Computed values

In2Al2N3P (No. 8), +1.5% strain applied along the [001] axis | PET-OMat-S+D3(BJ) (machine-learned potential) | lowest zone-centre optic mode frequency (negative when imaginary): 84.60 cm-1
Na2CoO2 (No. 166) | r²SCAN+rVV10 (remark: doubtful: it includes the strain energy of another functional's geometry) | heat of formation: -1.2 eV per atom
Zn4GeSe5 (I4) | PET-OMAD-S (machine-learned potential) | incompressibility: 60 GPa
CaMg2S3 (No. 164) | WC (remark: doubtful: it includes the strain energy of another functional's geometry) | heat of formation: -1.7 eV per atom
Cs2CaCd2Se4 (No. 12), -2% equibiaxial strain in (010) | PET-OMAD-S (machine-learned potential) | V/N: 30 Å^3/atom
ZnGa2SnAs4 (No. 121) | DFT-LDA | heat of formation: -0.2 eV per atom
Al6P5Sb (No. 156) | GFN1-xTB (tight binding) | V/N: 22 Å^3/atom
Ti2TaVC4 (R-3m) | GGA-PBEsol | incompressibility: 298 GPa
Ag2InO4 (I41/a) | BEEF-vdW | density of states N(E) averaged over approximately E_F ± 0.4 eV: 0.482 states/eV per atom
chalcopyrite MgGeP2 | MACE-MPA-0 (machine-learned potential) | V/N: 22 Å^3/atom
ordered AlP0.5As0.25Sb0.25 (No. 160) | revM06 | calculated band gap E_g: 2.2 eV
BaPdZnGa (No. 8) | r²SCAN | V/N: 25 Å^3/atom
KNa2Au3Sb2 (No. 166) | HSE | highest phonon frequency at q = 0 for the cell used in the calculation: 194.1 cm-1
ordered ScSe0.5S0.5 (No. 194) | r²SCAN | density of states N(E) averaged over approximately E_F ± 0.2 eV: 0.374 states/eV per atom | relative energy E_rel (reference: R3m structure): -38.48 meV per atom
Rb3InI4 (Cmmm) | r²SCAN (remark: doubtful) | hole effective mass m_h* harmonically averaged over directions: 4.252 m0
Rb2CdCl4 (I4/mmm) | vdW-DF-cx | heat of formation: -2.0 eV per atom